According to DFT (LDA), a (010) slab of MgS₃Zn₂ (#44) (17.4 Å film) has an EA of 4.29 eV. According to DFT (r2SCAN), a (100) slab of AgLaSe₃Sr (#11) (15.3 Å film) has an EA of 3.86 eV. According to DFT-PBEsol, a (010) slab of CuS₃SrY (#11) (5.8 Å film) has an EA of 3.38 eV. According to HISS+SOC, the (11-20) surface of BaPdP (P63/mmc) (8.3 Å film) (remark: doubtful) has an EA of 3.04 eV. According to mBEEF, a (100) slab of AuCl₂K (#12) (12.2 Å film) has an EA of 2.77 eV. At the DFT-PBEsol level, a (100) slab of O₄TiW (#18) (9.3 Å film) shows an EA of 5.09 eV. According to hybrid DFT (HSE06), a (010) slab of Ba₂Br₂CN₂ (#12) (6.9 Å film) has an EA of 1.35 eV. According to mTASK, a (001) slab of MgS₂ (#205) (12.1 Å film) has an EA of 2.07 eV. At the DFT (LDA) level, a (010) slab of Hg₃SeTe₂ (#44) (13.6 Å film) shows an EA of 4.90 eV. At the r2SCAN+D3(BJ) level, a (010) slab of Al₂InN₃ (#9) (9.7 Å film) shows an EA of 3.56 eV. At the DFT (LDA) level, a (110) slab of CoMoSi (#216) (7.8 Å film) shows an EA of 4.76 eV. According to r2SCAN+rVV10, the (11-20) surface of GaAlP2 (R-3m) (7.7 Å film) has an EA of 4.27 eV. At the hybrid DFT (HSE06) level, a (010) slab of Bi₂S₂Se (#71) (13.8 Å film) shows an EA of 4.15 eV. At the DFT-PBEsol level, a (010) slab of K₂O₇W₂ (#14) (6.9 Å film) shows an EA of 3.38 eV. According to BLYP, the (11-20) surface of La2CoAlO6 (R-3) (5.4 Å film) (remark: doubtful) has an EA of 4.46 eV. According to DFT (LDA), a (110) slab of SnTe₂ (#205) (10.6 Å film) has an EA of 3.97 eV.